DFT results

Compound & Space group & Case & Theory & Remark & Result \\
\hline
NiRu & P4/mmm & - & LDA & without LO-TO splitting & highest phonon wavenumber at q = 0 (without LO–TO splitting) 250 cm⁻¹ \\
Sn4Te3Se & - & sheet & LDA & - & IP 4.6 eV \\
Cu₄InGa₃O₈ & C2/m & - & revPBE & - & calculated minimum direct energy gap 1.008 eV \\
CdZnSe2 & P3m1 & -2% uniaxial strain along [1-100] & PET-OMat-S (machine-learned potential) & - & V/N 27 Å³ per atom \\